Computed values

- trigonal Y$_2$Pd$_6$P$_3$ (P31m), S$_\text{P}$, 1 in 9: DFT (PBEsol) substitution energy E$_{sub}$ 0.58 eV